Task: estimate the LDA result for a freestanding sheet of SnS2 (tin disulfide) (+1.2% in-plane biaxial strain).
Answer: mh* (harmonic average over directions) 0.444 m0, strain energy 2.752 meV atom⁻¹ and mean in-plane 2D stress (positive = tensile) 1.103 N/m

Task: estimate the mTASK result for SnO (tin monoxide) in Pmn2_1 (shear strain of +6.75% between the [100] and [001] directions).
Answer: mh* (harmonic average over directions) 0.703 m0

Q: What does WC give for AgBi2CuO4 in P-6m2?
A: The mh* (harmonic average over directions) is 1.602 m0.

Task: estimate the GGA-PBEsol result for Ge2Si3 in Imma (+2% biaxial strain in the (010) plane, other dimensions held).
Answer: mh* (harmonic average over directions) 0.139 m0, strain energy 10.26 meV atom⁻¹ and avg. in-plane stress (+ = tension) 3.841 GPa

Q: What does GGA-PBEsol give for La3YLu2O9 in P3m1 (-3% biaxial strain in the (10-10) plane) (remark: doubtful)?
A: The mh* (harmonic average over directions) is 4.092 m0.

Q: What does LDA give for CTe2 (carbon ditelluride) in Pbcn (pressurized to 0.5 GPa)?
A: The mh* (harmonic average over directions) is 0.202 m0.

Task: estimate the HSE result for Li2O in Pnma (+0.75% uniaxial strain along [001]) (remark: doubtful).
Answer: mh* (harmonic average over directions) 1.442 m0

Task: estimate the HSE result for BaSiF6 (barium hexafluorosilicate) in R-3 (remark: doubtful).
Answer: mh* (harmonic average over directions) 5.487 m0

Task: estimate the TASK result for O6Pb2SnTi in P4/mmm.
Answer: mh* (harmonic average over directions) 0.548 m0

Task: estimate the GLLB-SC result for B2PAs in R3m (+2.4% biaxial strain in the (10-10) plane, other dimensions held).
Answer: mh* (harmonic average over directions) 0.263 m0

Task: estimate the LDA result for Ba3Hf2O9Sn in P4/mmm (pressurized to 1.5 GPa).
Answer: mh* (harmonic average over directions) 1.196 m0

Q: What does HLE16 give for Ca2GeO4 (calcium orthogermanate) in Ama2 (at the lattice parameters of Sr2GeO4) (remark: doubtful)?
A: The mh* (harmonic average over directions) is 4.037 m0.

Q: What does GGA-PBEsol give for InGa3Al3As7 in R3m (-1.5% biaxial strain in the (0001) plane)?
A: The mh* (harmonic average over directions) is 0.177 m0, the strain energy is 5.079 meV atom⁻¹ and the avg. in-plane stress (+ = tension) is -2.359 GPa.

Task: estimate the r²SCAN result for MgCoSn2O6 in R3 (remark: doubtful).
Answer: mh* (harmonic average over directions) 7.870 m0

Task: estimate the r²SCAN result for AuK5O2Se in P4/mmm (remark: doubtful).
Answer: mh* (harmonic average over directions) 2.274 m0

Q: What does HSE give for NaNCO in Cm (on the lattice of AgNCO) (remark: doubtful)?
A: The mh* (harmonic average over directions) is 3.285 m0.